AgCu (space group No. 123), -1.5% uniaxial strain parallel to [001]
functional: r²SCAN
remark: doubtful: the k-mesh, or the interpolation on it, may be too coarse
cell parameter a: 2.792 Å
lattice parameter c: 3.698 Å

NaLiMn4O8 (space group No. 59)
functional: PBE+U
cell parameter a: 5.785 Å
lattice parameter b: 11.07 Å
lattice parameter c: 5.274 Å

Cd2SnSe2Te (space group No. 156), at 1.5 GPa
functional: GGA-PBE
cell parameter a: 4.180 Å
lattice parameter c: 10.17 Å
density: 6.786 g/cm^3
average nearest-neighbour interatomic distance: 2.907 Å

Ge3Si7 (space group No. 8), +1.2% uniaxial strain parallel to [100]
functional: GGA-PBE
cell parameter a: 20.65 Å
lattice parameter b: 3.928 Å
lattice parameter c: 5.535 Å
density: 3.188 g/cm^3
average nearest-neighbour interatomic distance: 2.395 Å
shortest Si–neighbor distance in the first coordination shell: 2.376 Å